First-principles data

A (110) slab of Pd₂Au₈Ag (about 8 Å thick (on the ordered crystal's own axes), with Hg for the outermost Au) was studied in HSE06 (remark: doubtful), where its density of electronic states g(E) within roughly 0.2 eV on either side of the Fermi level equals 0.239 states/eV per atom.
Within HSE06, a (100)-oriented surface of zinc diarsenide in #96 (8.0 Å film) is found to have an electron affinity χ of 4.1 eV.
Within MS2, AsSeCl in P21/m (remark: doubtful: it includes the strain energy of another functional's geometry) is found to have a formation energy from the elements of -0.4 eV/atom.
Within r2SCAN, a substitutional molybdenum impurity at the platinum site in cooperite (platinum monosulfide) (12.5% Mo) (remark: doubtful: the moment doesn't fit the electron count, so bands are partly filled on this k-mesh) is found to have a total spin magnetic moment of the cell of 3.875 Bohr magnetons and a maximum site-projected spin moment of 2.565 Bohr magnetons.
Ce substituting for Ti in TiS2 in I41/amd (1 in 8) was studied in PBEsol, where its calculated E_gap (HOMO-LUMO) equals 0.000 eV.
Within DD-r2SCANH, Cu₂BiInSe₄ in #121 is found to have a calculated maximum bandgap in the neighbourhood of the Fermi energy of 1.395 eV and a calculated E_gap (HOMO-LUMO) of 1.395 eV.
Cs₄ZnAs₂ in #166 was studied in HISS+SOC, where its electron effective mass equals 0.28 m_e.
Within PBEsol, a (112̄0)-oriented surface of rubidium calcium chloride in #161 (11.3 Å film) is found to have an electron affinity χ of 2.2 eV.
The (100) surface of AgCuIn2Se4 in I-42m (5.9 Å film) was studied in r2SCAN, where its electron affinity χ equals 4.8 eV.
Within HISS, LaW₈C₉ in #9 (middle pair) (remark: doubtful: it includes the strain energy of another functional's geometry) is found to have an E(pair) − E(isolated defects) of -1.383 eV.
A substitutional lanthanum impurity at the barium site in Ba₂SrS₃ in #164 (1 in 18) was studied in HSE06, where its calculated maximum bandgap in the neighbourhood of the Fermi energy equals 3.067 eV and its calculated E_gap (HOMO-LUMO) equals 0.000 eV.
A (100)-oriented surface of Rh₂AsBi in #14 (7.6 Å film) was studied in HSE06 (remark: doubtful: it includes the strain energy of another functional's geometry), where its surface formation energy equals 0.6 J m-2.
Within PBEsol+D3(BJ), a substitutional boron impurity at the silicon site (site 1 of 2) in keatite (silicon dioxide) (1 in 12) is found to have a total spin magnetic moment of the cell of 1 Bohr magnetons and a maximum site-projected spin moment of 0.247 Bohr magnetons.
Sb substituting for Si (site 5 of 5) in Nb3Si5C8 in P3m1 (20% Sb) was studied in r2SCAN, where its density of electronic states g(E) within roughly 0.4 eV on either side of the Fermi level equals 0.284 states/eV per atom.
A (110)-oriented surface of In₃P₂Sb in #36 (12.7 Å film) was studied in PBEsol, where its surface formation energy equals 0.5 J m-2.
Within HSE06, a substitutional antimony impurity at the titanium site in γ-CuTi-type TiAg (1 in 16) is found to have a ΔE_sub of -0.1 eV.